Calculated properties

r2SCAN gives Cs₂LiPO₄ [Cmc2₁] a shear modulus of 15 GPa and a Young's modulus of elasticity of 39 GPa.
r2SCAN predicts that ScTi₃Mo₂C₆ (scandium titanium molybdenum carbide) [R3̄m] has a shear modulus of 172 GPa and a Young's modulus of elasticity of 426 GPa.
r2SCAN predicts that SrSnN₂ (strontium tin nitride) [P2₁2₁2₁] has a shear modulus of 45 GPa and a Young's modulus of elasticity of 115 GPa.
r2SCAN gives Ca2YC6 [C2/m] a shear modulus of 35 GPa and a Young's modulus of elasticity of 91 GPa.
r2SCAN+rVV10 gives Cu2VTe2 [R-3m] a shear modulus of 34 GPa and a Young's modulus of elasticity of 89 GPa.
r2SCAN gives Zr₃ON₃ [I4̄3m] a shear modulus of 93 GPa and a Young's modulus of elasticity of 231 GPa.
r2SCAN predicts that Cu2ZnGeO4 [P2/m] has a shear modulus of 59 GPa and a Young's modulus of elasticity of 159 GPa.
r2SCAN predicts that LuScAl₂O₆ (lutetium scandium aluminum oxide) [P2₁/m] has a shear modulus of 129 GPa and a Young's modulus of elasticity of 324 GPa.
r2SCAN+U gives Ra₂CuO₃ (radium copper oxide) [Immm] a shear modulus of 34 GPa and a Young's modulus of elasticity of 90 GPa.
r2SCAN predicts that MgMn(CN₂)₂ [R3̄m] has a shear modulus of 31 GPa and a Young's modulus of elasticity of 85 GPa.
r2SCAN predicts that TiFeCo₄Si₂ (titanium iron cobalt silicide) [P4/mmm] has a shear modulus of 122 GPa and a Young's modulus of elasticity of 310 GPa.
PBEsol predicts that KNb₃O₆F₃ [C2] has a shear modulus of 72 GPa and a Young's modulus of elasticity of 185 GPa.